r²SCAN, against HSE06's band edges run on In2CuPS2 [I-4m2], H_i center finished: formation energy of interstitial H⁺ with the Fermi level at the valence band maximum = 0.74 eV
r²SCAN+rVV10 run on KNbO2 [P63/mmc] finished: average volume per atom = 12.5 Å^3/atom
r2SCAN run on NiCo3 [Pm-3n] finished: incompressibility = 214 GPa
HSE06 run on Ge3SiO8 [P3_221] finished: formation energy = -1.99 eV per atom